Simulation summary

Calculations on CsRbHg3Sn2S8 [P1, #1] with r2SCAN meta-GGA yield a conduction-band effective mass of 0.32 m₀.